DFT results

Calculations on the (111) surface of Heusler LiNi2Ge (Fm-3m) (no spin) with r2SCAN yield a surface energy γ of 1.28 J/m2.